{"compound": "monoclinic KLiCd3O4", "space_group": "Cm, #8", "method": "HSE", "calculated least direct gap [eV]": 2.04}